We ran r2SCAN on chalcopyrite In0.5Ga0.5P and found that its modulus of rigidity is 44 GPa and its Young's modulus is 112 GPa.